Computed values

r²SCAN run on Σ51 (117)[1-10] symmetric tilt grain boundary in diamond-cubic Si (remark: may depend on the cell's size) finished: minimum Si-Si separation = 2.30 Å